ordered AlAs0.5Sb0.5 in P3m1, #156 | r2SCAN | harmonic average of the effective mass of holes over crystal directions 0.264 m_e | VRH shear modulus G 36.64 GPa | Young's modulus (Voigt–Reuss–Hill average) 92.15 GPa | elastic constant C11 116.2 GPa | elastic constant C12 41.11 GPa
TiSi6C7 in R3m | PBE | calculated smallest direct gap 1.444 eV